Simulation summary

1. (001)-oriented Sc₆Rh₅Ge surface [Immm], d_slab = 6.8 Å: PET-MAD-S 1.6 (machine-learned potential) E_surf 1.82 J/m2